Calculated properties

Formula; System; Functional; Electronic energy of the S = 3/2 state relative to the S = 1/2 state [eV]
gaseous PtOF2⁻; doublet, anion of: difluorooxoplatinum; PBE0-D3(BJ)//ωB97X-D3(BJ); 0.36
gaseous FeCpH(CO)⁻; doublet, anion of: carbonyl(cyclopentadienyl)hydridoiron; PBE0-D3(BJ)//ωB97X-D3(BJ); 0.33